Computed values

With r²SCAN, we obtain for the 189Os Mössbauer spectrum of GaCu2OsSc4 (R-3m) an Os Mössbauer isomer shift with respect to the ¹⁸⁹Ir source of -1.82 mm/s.